Computed values

According to r²SCAN, an O atom (bonded to 1 In and 2 Ga; 3.17 Å from the defect) at an O vacancy (charge +2; the missing O was bonded to 1 In and 2 Ga; nearest metals Ga at 1.9 Å, Ga at 2.3 Å, In at 2.5 Å, In at 3.0 Å and Ga at 3.2 Å) in amorphous InGaZnO_x (In/Ga/Zn molar ratio 2/3/1) (remark: not checked against measurements; a learned potential made the glass; without the cell's charged background, about 0.2 eV higher per unit of positive charge; with the core hole its sign may differ) has an initial-state O 1s binding-energy shift (relative to its element's mean in the defect-free film) of 0.07 eV and an initial-state O 1s binding-energy shift (relative to the same atom without the defect) of 0.13 eV.
According to r²SCAN, an O atom (bonded to 1 In, 1 Ga and 1 Zn; to 2 In, 1 Ga and 1 Zn without the defect; 2.64 Å from the defect) at an O vacancy holding two H (charge 0; as two H on metals; the missing O was bonded to 2 In and 1 Ga; nearest metals In at 1.8 Å, Ga at 2.0 Å, In at 2.9 Å, Zn at 3.1 Å and In at 3.3 Å) in amorphous InGaZnO_x (In/Ga/Zn molar ratio 3/1/1) (remark: not checked against measurements; a learned potential made the glass; includes a lasting rearrangement of the glass; with the core hole its sign may differ) has an initial-state O 1s binding-energy shift (relative to its element's mean in the defect-free film) of 0.21 eV and an initial-state O 1s binding-energy shift (relative to the same atom without the defect) of -0.30 eV.